Calculated properties

[DFT (r2SCAN)] rhombohedral SrMo₆S₈ [R3̄], dilute-limit Si incorporation (remark: it replaces S; with a chemical potential of -1.55 eV for the replaced atom): solution energy relative to the elemental solute = 1.07 eV